DFT results

1. tetragonal AlPt2Ti (P4mm): r2SCAN meta-GGA K_0 174 GPa